Computed values

Formula & Symmetry & System & Method & Remark & Result \\
\hline
LiTlC & F-43m & - & revM06 & - & calculated minimum direct energy gap 0.670 eV \\
In5As4Sb & R3m & - & r2SCAN0 & - & calculated minimum direct energy gap 0.686 eV \\
Mg2Al2S2Se3 & #164 & -4.5% uniaxial strain along [1-100] & r2SCAN0 & - & calculated minimum direct energy gap 3.431 eV \\
ScAlO3 & #26 & - & evGW@r2SCAN & - & calculated minimum direct energy gap 7.192 eV \\
ScPdBi & #216 & on the lattice of LaPdBi & B3LYP & doubtful: the run may have ended in a false, metastable or unconverged electronic or spin state & calculated minimum direct energy gap 0.322 eV \\
2H delafossite AgAlO2 & - & +3% uniaxial strain along [0001], other dimensions held & hybrid DFT (HSE06) & - & calculated minimum direct energy gap 3.494 eV \\
LiSrBi & #194 & - & hybrid DFT (HSE06) & - & calculated minimum direct energy gap 1.207 eV; median of the energy distribution of optical transitions 3.377 eV \\
GeSc4STe6 & P-3m1 & - & hybrid DFT (HSE06) & - & calculated minimum direct energy gap 1.312 eV \\
MgCd4O5 & #82 & -2.25% uniaxial strain along [001], other dimensions held & DFT (r2SCAN) & - & calculated minimum direct energy gap 0.710 eV \\
SrZrAs2O8 & #12 & - & hybrid DFT (HSE06) & - & calculated minimum direct energy gap 5.428 eV \\
MgHg5Se4Te2 & #156 & +2% biaxial strain in the (0001) plane & LC-ωPBE & - & calculated minimum direct energy gap 4.191 eV; E_strained − E_unstrained 7.347 meV atom⁻¹; mean in-plane stress (negative in compression) 1.992 GPa \\
CdSn2Se2Te & #156 & +3% biaxial strain in the (0001) plane, other dimensions held & MS2 & - & calculated minimum direct energy gap 0.362 eV \\